First-principles data

NaAgIn2S4 in I-4
functional: DFT-r2SCAN
remark: without LO-TO splitting
highest-frequency Γ mode without LO–TO splitting: 329 cm^-1

CdCo3Ge2 in P6/mmm
functional: HSE03
mean density of states in a window of roughly ±0.2 eV centred on E_F: 0.308 states/eV per atom
maximum site-projected spin moment: 1.668 μ_B

MgZn4O5 in I-4m2
functional: PET-MAD-S 1.6 (machine-learned potential)
G_VRH: 41.63 GPa
Hill Young's modulus E_H: 113.7 GPa
C11: 220.4 GPa
C12: 76.94 GPa
C13: 128.7 GPa
C33: 164.0 GPa

arsenopyrite-type IrN2
functional: PET-OMat-S (machine-learned potential)
remark: without LO-TO splitting
highest-frequency Γ mode without LO–TO splitting: 839 cm^-1

CuF3 in P6322, -2% biaxial strain in the (10-10) plane
functional: sX-LDA
computed energy gap: 0.4 eV

Ga6Se5S in P3m1, under an applied pressure of 3 GPa
functional: DFT (LDA)
computed lowest direct band-gap energy E_dir: 0.757 eV

YLu3Zr2P6 in Amm2
functional: r2SCAN+SOC
mean density of states in a window of roughly ±0.4 eV centred on E_F: 0.255 states/eV per atom

MgHgS2 in R3m
functional: PET-OMAD-S+D3(BJ) (machine-learned potential)
lowest zone-center optical phonon frequency (negative if imaginary): 38.13 cm^-1
average κ_L at room temperature: 2.033 W/m·K
lattice thermal conductivity κ_⊥ (normal to c) at room temperature: 2.637 W/m·K
lattice thermal conductivity κ_L along c at room temperature: 0.825 W/m·K
orientation-averaged phonon thermal conductivity at room temperature for isotopically pure material: 2.053 W/m·K

KAgZnSeS in P-1
functional: DFT-PBEsol
remark: doubtful: it relaxed to a cell whose proportions differ from the given one's by over 8%
lowest zone-center optical phonon frequency (negative if imaginary): 17.26 cm^-1
direction-averaged optical dielectric constant: 5.510
zero-frequency electronic refractive index (directional average): 2.347

YAgP in P-6m2
functional: HISS
mean density of states in a window of roughly ±0.2 eV centred on E_F: 0.401 states/eV per atom
avg. Fermi velocity v_F: 5.325 10⁵ m/s
G_VRH: 37.69 GPa
Hill Young's modulus E_H: 100.5 GPa
C11: 171.3 GPa
C12: 133.1 GPa

Al3NP2 in Imm2
functional: DFT-PBEsol
computed energy gap: 0.2 eV

Sn2PtSSe5 in P3m1
functional: r2SCAN+rVV10+SOC
average electron effective mass: 0.36 m_0